At the r2SCAN level, RhNi3Cu4 [I4/mmm] (at 20 GPa) shows a lattice constant a of 3.464 Å, a lattice constant c of 14.01 Å, a density of 10.53 g/cm³, a mean distance to the nearest neighbour of 2.424 Å, a shortest distance from Cu to its first shell of neighbours of 2.415 Å and a longest distance from Cu to its first shell of neighbours of 2.510 Å.

According to r2SCAN, Sc6RuSe2 [P-62m] (at 6 GPa) has a lattice constant a of 7.306 Å, a lattice constant c of 3.672 Å, a density of 5.172 g/cm³, a mean distance to the nearest neighbour of 2.734 Å, a shortest distance from Ru to its first shell of neighbours of 2.591 Å and a longest distance from Ru to its first shell of neighbours of 2.591 Å.

At the PBEsol level, LiAgSO<sub>4</sub> [#82] shows a lattice constant a of 5.064 Å, a lattice constant c of 7.513 Å, a density of 3.634 g/cm³ and a mean distance to the nearest neighbour of 1.679 Å.

At the r2SCAN level, Ca<sub>8</sub>Ni<sub>3</sub>Pt [#6] (-1.6% uniaxial strain along [001]) shows a lattice constant a of 5.990 Å, a lattice constant b of 4.060 Å, a lattice constant c of 14.34 Å, a density of 3.295 g/cm³, a mean distance to the nearest neighbour of 2.744 Å and a shortest distance from Ni to its first shell of neighbours of 2.352 Å.

According to PBEsol, SnSiO4 [Cmmm] has a lattice constant a of 6.275 Å, a lattice constant b of 6.437 Å, a lattice constant c of 2.956 Å, a density of 5.862 g/cm³ and a mean distance to the nearest neighbour of 1.839 Å.

According to r2SCAN, WPO<sub>5</sub> [#15] has a lattice constant a of 7.128 Å, a lattice constant b of 7.846 Å, a lattice constant c of 7.268 Å, a density of 5.426 g/cm³, a mean distance to the nearest neighbour of 1.631 Å and a β of the conventional cell of 117.4 °.

At the PBEsol level, CaFeSi2 [Cmcm] (at 7.5 GPa) shows a lattice constant a of 3.997 Å, a lattice constant b of 16.36 Å, a lattice constant c of 3.793 Å, a density of 4.072 g/cm³, a mean distance to the nearest neighbour of 2.411 Å and a shortest distance from Fe to its first shell of neighbours of 2.223 Å.

At the PBEsol level, UOsGa<sub>5</sub> [#123] shows a lattice constant a of 4.325 Å, a lattice constant c of 6.610 Å, a density of 10.43 g/cm³, a mean distance to the nearest neighbour of 2.649 Å, a shortest distance from Ga to its first shell of neighbours of 2.535 Å and a longest distance from Ga to its first shell of neighbours of 3.058 Å. In experiments on it, a = 4.318, c = 6.813 Å (HoGa5Co type).